| Formula | Case | Theory | Remark | Result |
|---|---|---|---|---|
| indium gallium oxide (amorphous, 2 In per 1 Ga) | O atom (bonded to 1 In and 2 Ga; 2.51 Å from the defect) at an O vacancy (charge +2; the missing O was bonded to 3 In and 1 Ga; nearest metals In at 2.3 Å, Ga at 2.4 Å, In at 2.5 Å, In at 3.2 Å and Ga at 3.5 Å) | r²SCAN | such values missed their lab check; a learned potential made the glass | ¹⁷O quadrupolar coupling constant C_Q 5.15 MHz; ηQ 0.88 |
| gallium zinc oxide (amorphous, 1 Ga per 1 Zn) | O atom (bonded to 2 Ga and 1 Zn; 3.87 Å from the defect) at an O vacancy holding one H (charge -1; as H on metal; the missing O was bonded to 2 Ga and 2 Zn; nearest metals Ga at 1.1 Å, Ga at 1.7 Å, Zn at 2.3 Å, Zn at 2.4 Å and Zn at 3.5 Å) | LAK on r²SCAN geometries | such values missed their lab check; a learned potential made the glass; metals trap two of the electrons | ¹⁷O quadrupolar coupling constant C_Q 4.89 MHz |
| indium zinc oxide (amorphous, 1 In per 5 Zn) | O atom (bonded to 2 In and 2 Zn; 2.83 Å from the defect) at an O vacancy holding one H (charge +1; as H on metal; the missing O was bonded to 1 In and 3 Zn; nearest metals Zn at 2.1 Å, Zn at 2.2 Å, Zn at 2.4 Å, In at 2.4 Å and Zn at 3.1 Å) | LAK on r²SCAN geometries | such values missed their lab check; a learned potential made the glass | ¹⁷O quadrupolar coupling constant C_Q 1.39 MHz |
| indium gallium oxide (amorphous, 1 In per 1 Ga) | O atom (of a hydroxyl; neighbours In at 2.11 Å (which has 5 O), In at 2.18 Å (5 O), In at 2.27 Å (6 O); H at 0.995 Å; 0.99 Å from the defect) at interstitial H (charge -1; as a hydroxyl; nearest metals Ga at 2.3 Å, Ga at 2.6 Å, In at 2.6 Å, Ga at 2.7 Å and In at 2.7 Å) | LAK on r²SCAN geometries | such values missed their lab check; a learned potential made the glass; metals trap two of the electrons, and in HSE06 such forms are almost never as stable as charge +1; includes a lasting rearrangement of the glass | ¹⁷O quadrupolar coupling constant C_Q -4.15 MHz; ηQ 0.71 |
| a-InGaZnO (In:Ga:Zn = 2:3:1) | O atom (bonded to 2 Ga and 1 Zn; 3.12 Å from the defect) at an O vacancy holding two H (charge 0; as two H on metals; the missing O was bonded to 1 In, 2 Ga and 1 Zn; nearest metals Ga at 2.0 Å, Ga at 2.2 Å, In at 2.3 Å, Zn at 2.8 Å and Ga at 3.4 Å) | r²SCAN | such values missed their lab check; a learned potential made the glass | ¹⁷O quadrupolar coupling constant C_Q 5.63 MHz; ηQ 0.56 |
| gallium zinc oxide (amorphous, 1 Ga per 2 Zn) | O atom (bonded to 1 Ga and 2 Zn; 3.24 Å from the defect) at an O vacancy holding one H (charge +1; as H on metal; the missing O was bonded to 1 Ga and 3 Zn; nearest metals Ga at 1.8 Å, Zn at 2.0 Å, Zn at 2.3 Å, Zn at 3.1 Å and Ga at 3.4 Å) | LAK on r²SCAN geometries | such values missed their lab check; a learned potential made the glass; includes a lasting rearrangement of the glass | ¹⁷O quadrupolar coupling constant C_Q 6.19 MHz |
| am-Ga2O3 | O atom (bonded to 3 Ga; 3.68 Å from the defect) (the lower in coupling of 2 such) at an O vacancy holding two H (charge 0; as two H on metals; the missing O was bonded to 3 Ga; nearest metals Ga at 1.9 Å, Ga at 2.2 Å, Ga at 2.6 Å, Ga at 2.7 Å and Ga at 2.9 Å) | r²SCAN | such values missed their lab check; a learned potential made the glass | ¹⁷O quadrupolar coupling constant C_Q 5.76 MHz; ηQ 0.56 |
| a-InGaZnO (In:Ga:Zn = 1:2:1) | O atom (bonded to 2 Ga and 1 Zn; 3.48 Å from the defect) at an O vacancy with one H 3.3 Å away (charge -1; as H on metal; the missing O was bonded to 2 Ga and 1 Zn; the metals nearest to the vacant site are In at 1.5 Å, Ga at 1.8 Å, Zn at 2.1 Å, In at 3.2 Å and Ga at 3.3 Å) | r²SCAN | such values missed their lab check; a learned potential made the glass; metals trap two of the electrons, and in HSE06 such forms are almost never as stable as charge +1 | ¹⁷O quadrupolar coupling constant C_Q 5.47 MHz; ηQ 0.56 |
| indium zinc oxide (amorphous, 1 In per 2 Zn) | O atom (bonded to 2 In and 2 Zn; 2.73 Å from the defect) at interstitial H (charge -1; as a hydroxyl; nearest metals Zn at 2.4 Å, Zn at 2.5 Å, Zn at 2.5 Å, Zn at 2.5 Å and In at 3.1 Å) | HSE06 on r²SCAN geometries | such values missed their lab check; a learned potential made the glass; it may ionize in a larger cell; metals trap two of the electrons, and in HSE06 such forms are almost never as stable as charge +1; includes a lasting rearrangement of the glass | ¹⁷O quadrupolar coupling constant C_Q -2.10 MHz |
| amorphous Ga-Zn oxide (Ga:Zn = 5:1) | O atom (bonded to 2 Ga and 1 Zn; 2.61 Å from the defect) at an O vacancy holding one H (charge +1; as H on metal; the missing O was bonded to 2 Ga and 1 Zn; nearest metals Ga at 1.8 Å, Ga at 2.2 Å, Zn at 2.4 Å, Ga at 2.9 Å and Ga at 3.1 Å) | HSE06 on r²SCAN geometries | such values missed their lab check; a learned potential made the glass | ¹⁷O quadrupolar coupling constant C_Q 3.43 MHz |
| indium gallium oxide (amorphous, 1 In per 5 Ga) | O atom (bonded to 1 In and 2 Ga at 1.84 to 2.13 Å), defect-free, melt-quenched sample 5 | r²SCAN | such values missed their lab check; a learned potential made the glass | ¹⁷O quadrupolar coupling constant C_Q 5.57 MHz; ηQ 0.39 |
| indium zinc oxide (amorphous, 2 In per 1 Zn) | O atom (neighbours Zn at 2.04 Å (which has 4 O), In at 2.07 Å (5 O), In at 2.11 Å (5 O), Zn at 2.15 Å (4 O); 3.03 Å from the defect) at interstitial H (charge -1; as H on metal; nearest metals Zn at 1.6 Å, Zn at 2.4 Å, In at 2.7 Å, In at 3.3 Å and In at 3.4 Å) | HSE06 on r²SCAN geometries | such values missed their lab check; a learned potential made the glass; usually not the lowest form at this charge | ¹⁷O quadrupolar coupling constant C_Q 3.22 MHz; ηQ 0.74 |
| a-InGaZnO (In:Ga:Zn = 1:1:4) | O atom (bonded to 1 In, 1 Ga and 2 Zn; 3.02 Å from the defect) at an O vacancy with one H 2.1 Å away (charge -1; as H on metal; the missing O was bonded to 1 Ga and 2 Zn; the metals nearest to the vacant site are Ga at 1.5 Å, Zn at 1.6 Å, Zn at 1.9 Å, Ga at 3.3 Å and Zn at 3.4 Å) | LAK on r²SCAN geometries | such values missed their lab check; a learned potential made the glass; it may ionize in a larger cell; metals trap two of the electrons, and in HSE06 such forms are almost never as stable as charge +1 | ¹⁷O quadrupolar coupling constant C_Q -1.84 MHz |
| a-InGaZnO (In:Ga:Zn = 3:1:1) | O atom (bonded to 2 In, 1 Ga and 1 Zn at 1.89 to 2.39 Å), defect-free, melt-quenched sample 5 | r²SCAN | such values missed their lab check; a learned potential made the glass | ¹⁷O quadrupolar coupling constant C_Q 4.40 MHz; ηQ 0.28 |
| amorphous In-Zn oxide (In:Zn = 1:1) | O atom (bonded to 1 In and 2 Zn; to 2 In and 2 Zn without the defect; 3.12 Å from the defect) at an O vacancy holding one H (charge +1; as H on metal; the missing O was bonded to 1 In and 2 Zn; nearest metals Zn at 1.8 Å, Zn at 1.9 Å, In at 2.4 Å, In at 3.4 Å and Zn at 3.5 Å) | r²SCAN | such values missed their lab check; a learned potential made the glass | ¹⁷O quadrupolar coupling constant C_Q 4.53 MHz; ηQ 0.61 |
| a-InGaZnO (In:Ga:Zn = 5:1:6) | O atom (bonded to 2 In and 1 Zn; 3.76 Å from the defect) at interstitial H (charge +1; as a hydroxyl; nearest metals Zn at 2.5 Å, Zn at 2.5 Å, Zn at 2.5 Å, Zn at 2.6 Å and Zn at 2.8 Å) | r²SCAN | such values missed their lab check; a learned potential made the glass; includes a lasting rearrangement of the glass | ¹⁷O quadrupolar coupling constant C_Q 4.46 MHz; ηQ 0.80 |
| gallium zinc oxide (amorphous, 2 Ga per 1 Zn) | O atom (bonded to 1 Ga and 2 Zn; 3.56 Å from the defect) at an O vacancy (charge +2; the missing O was bonded to 2 Ga and 1 Zn; nearest metals Ga at 2.3 Å, Zn at 2.3 Å, Ga at 2.4 Å, Ga at 3.1 Å and Ga at 3.4 Å) | HSE06 on r²SCAN geometries | such values missed their lab check; a learned potential made the glass | ¹⁷O quadrupolar coupling constant C_Q 4.95 MHz |
| amorphous In-Ga-Zn oxide (In:Ga:Zn = 1:4:1) | O atom (bonded to 2 In, 1 Ga and 1 Zn at 2.04 to 2.33 Å), defect-free, quenched sample 7 | HSE06 on r²SCAN geometries | such values missed their lab check; a learned potential made the glass | ¹⁷O quadrupolar coupling constant C_Q 3.31 MHz |
| a-InGaZnO (In:Ga:Zn = 3:2:1) | O atom (bonded to 3 In and 1 Ga; 2.65 Å from the defect) at interstitial H (charge +1; as a hydroxyl; nearest metals Ga at 2.4 Å, In at 2.5 Å, In at 2.8 Å, In at 2.9 Å and In at 3.0 Å) | r²SCAN | such values missed their lab check; a learned potential made the glass | ¹⁷O quadrupolar coupling constant C_Q -2.77 MHz; ηQ 0.61 |
| gallium zinc oxide (amorphous, 1 Ga per 5 Zn) | O atom (bonded to 1 Ga and 3 Zn at 1.89 to 2.25 Å), defect-free, melt-quenched sample 3 | HSE06 on r²SCAN geometries | such values missed their lab check; a learned potential made the glass; the sign means little, as η is near 1 | ¹⁷O quadrupolar coupling constant C_Q -2.92 MHz |
| amorphous InGaZnO4 of low density (4.75 g/cm³) | O atom (bonded to 1 In and 2 Ga; 3.52 Å from the defect) at an O vacancy with one H 4.3 Å away (charge +1; as H on metal; the missing O was bonded to 2 In and 1 Ga; the metals nearest to the vacant site are Ga at 1.9 Å, In at 2.4 Å, In at 2.9 Å, Zn at 3.3 Å and Zn at 4.0 Å) | LAK on r²SCAN geometries | such values missed their lab check; a learned potential made the glass | ¹⁷O quadrupolar coupling constant C_Q 4.74 MHz |
| a-InGaZnO (In:Ga:Zn = 2:1:2) | O atom (bonded to 1 In and 2 Zn; to 1 In, 1 Ga and 2 Zn without the defect; 3.25 Å from the defect) at an O vacancy (charge 0; the missing O was bonded to 1 Ga and 3 Zn; nearest metals Zn at 1.2 Å, Ga at 1.9 Å, Zn at 2.3 Å, Zn at 2.6 Å and Zn at 3.6 Å) | LAK on r²SCAN geometries | such values missed their lab check; a learned potential made the glass | ¹⁷O quadrupolar coupling constant C_Q -2.39 MHz |
| indium gallium oxide (amorphous, 1 In per 2 Ga) | O atom (bonded to 1 In and 2 Ga; 3.60 Å from the defect) at interstitial H (charge -1; as H on metal; nearest metals Ga at 1.7 Å, In at 1.9 Å, Ga at 3.0 Å, Ga at 3.3 Å and In at 3.3 Å) | LAK on r²SCAN geometries | such values missed their lab check; a learned potential made the glass; usually not the lowest form at this charge | ¹⁷O quadrupolar coupling constant C_Q 4.25 MHz |
| a-InGaZnO (In:Ga:Zn = 5:1:3) | O atom (bonded to 3 In and 1 Zn; 2.96 Å from the defect) at interstitial H (charge -1; as a hydroxyl; nearest metals Zn at 2.4 Å, Zn at 2.5 Å, In at 2.7 Å, In at 3.0 Å and Zn at 3.1 Å) | LAK on r²SCAN geometries | such values missed their lab check; a learned potential made the glass; it may ionize in a larger cell; metals trap two of the electrons, and in HSE06 such forms are almost never as stable as charge +1 | ¹⁷O quadrupolar coupling constant C_Q -2.68 MHz |